Calculated properties

Within PBE+D3(BJ), Ta2SnSe6 (C2/m) is found to have a computed VBM–CBM gap of 0.00 eV.
Within DFT (r2SCAN), a (10-10) film of TiCrSb2 (about 14 Å thick, with P for the outermost Sb) (remark: doubtful) is found to have a magnetic moment per atom of 0.63 μB/atom.
Within PW91, Sc₂Y₂Si₂O₉F (P1) (near configuration) (remark: doubtful: it includes the strain energy of another functional's geometry) is found to have a pair binding energy (negative = bound) of -2.017 eV.
Within DFT (LDA), the (110) surface of ordered PbS₀.₄Se₀.₆ (C2/m) (4.1 Å thick) is found to have a computed lowest direct bandgap of 0.625 eV.